Calculated properties

At the r²SCAN level, Ba6Au2O (P21/c) shows an average Bader charge of Ba of 0.89 e, an average Bader charge of Au of -1.92 e and an average Bader charge of O of -1.50 e.
According to r2SCAN+rVV10, Li3CuAt4 (I-42m) has an average Bader charge of Li of 0.88 e, an average Bader charge of Cu of 0.30 e and an average Bader charge of At of -0.74 e.
According to r2SCAN+rVV10, Ca3Sb2 (Pnma) has an average Bader charge of Ca of 1.39 e and an average Bader charge of Sb of -2.09 e.
According to r2SCAN+rVV10, BaGeS2 (Pmc2_1, #26) has an average Bader charge of Ba of 1.45 e, an average Bader charge of Ge of 0.74 e and an average Bader charge of S of -1.09 e.
At the r²SCAN level, Zn3In2O6 (P1) shows an average Bader charge of Zn of 1.30 e, an average Bader charge of In of 1.92 e and an average Bader charge of O of -1.29 e.
At the r²SCAN level, PuNiGa (P-62m, #189) shows an average Bader charge of Pu of 1.10 e, an average Bader charge of Ni of -0.83 e and an average Bader charge of Ga of -0.27 e.
At the r2SCAN+rVV10 level, C14H12Br2CoO6 (C2/c) shows an average Bader charge of Co of 1.46 e, an average Bader charge of H of 0.26 e, an average Bader charge of C of 0.21 e, an average Bader charge of O of -1.23 e and an average Bader charge of Br of -0.09 e.
At the r2SCAN+U level, MgFe2(PO4)2 (P1, #1) shows an average Bader charge of Mg of 1.78 e, an average Bader charge of Fe of 1.52 e, an average Bader charge of P of 3.88 e and an average Bader charge of O of -1.57 e.
According to r²SCAN, Bi2MnGeS6 (R3, #146) has an average Bader charge of Bi of 1.42 e, an average Bader charge of Mn of 1.29 e, an average Bader charge of Ge of 1.36 e and an average Bader charge of S of -0.91 e.
According to r²SCAN, Li4UPu3Se8 (R-3m, #166) has an average Bader charge of Li of 0.91 e, an average Bader charge of U of 1.87 e, an average Bader charge of Pu of 1.70 e and an average Bader charge of Se of -1.32 e.
At the r²SCAN level, Ti3SiN4 (Pm-3m, #221) shows an average Bader charge of Ti of 1.84 e, an average Bader charge of Si of 2.12 e and an average Bader charge of N of -1.91 e.
At the r²SCAN level, ScTi2Nb (P4/mmm, #123) shows an average Bader charge of Sc of 1.10 e, an average Bader charge of Ti of 0.08 e and an average Bader charge of Nb of -1.26 e.
According to r²SCAN, VCrRuGa (F-43m, #216) has an average Bader charge of V of 0.90 e, an average Bader charge of Cr of 0.40 e, an average Bader charge of Ru of -1.22 e and an average Bader charge of Ga of -0.07 e.
At the r2SCAN+rVV10 level, MgSO3·6H2O (R3, #146) shows an average Bader charge of Mg of 1.78 e, an average Bader charge of H of 0.64 e, an average Bader charge of S of 2.60 e and an average Bader charge of O of -1.34 e.
According to r2SCAN+U, MgCo3O(PO4)3 (P-1, #2) has an average Bader charge of Mg of 1.80 e, an average Bader charge of Co of 1.77 e, an average Bader charge of P of 3.88 e and an average Bader charge of O of -1.44 e.
According to r²SCAN, LaAu2Al2 (P4/nmm, #129) has an average Bader charge of La of 1.60 e, an average Bader charge of Au of -2.38 e and an average Bader charge of Al of 1.58 e.
According to r²SCAN, ordered YTe0.2S0.8 (C2/m, #12) has an average Bader charge of Y of 1.69 e, an average Bader charge of Te of -1.47 e and an average Bader charge of S of -1.75 e.
According to r²SCAN, Na2Ta4O11 (R-3c, #167) has an average Bader charge of Na of 0.91 e, an average Bader charge of Ta of 3.07 e and an average Bader charge of O of -1.28 e.
At the r²SCAN level, La2AgBiS5 (Pnma) shows an average Bader charge of Ag of 0.37 e, an average Bader charge of La of 1.94 e, an average Bader charge of Bi of 1.37 e and an average Bader charge of S of -1.12 e.
According to r²SCAN, Fr2RbSiF7 (Cmmm, #65) has an average Bader charge of Fr of 0.94 e, an average Bader charge of Rb of 0.92 e, an average Bader charge of Si of 3.41 e and an average Bader charge of F of -0.89 e.
According to r²SCAN, NbCrSi (Pnma, #62) has an average Bader charge of Nb of 0.95 e, an average Bader charge of Cr of 0.40 e and an average Bader charge of Si of -1.35 e.
According to r²SCAN, SrAgGa2 (Cmcm, #63) has an average Bader charge of Sr of 1.35 e, an average Bader charge of Ag of -0.61 e and an average Bader charge of Ga of -0.37 e.
At the r²SCAN level, KCuUS3 (Cmcm) shows an average Bader charge of K of 0.84 e, an average Bader charge of Cu of 0.45 e, an average Bader charge of U of 2.08 e and an average Bader charge of S of -1.12 e.
At the r2SCAN+U level, lanthanum titanium trioxide (LaTiO3) (R-3c, #167) shows an average Bader charge of La of 2.11 e, an average Bader charge of Ti of 2.04 e and an average Bader charge of O of -1.38 e.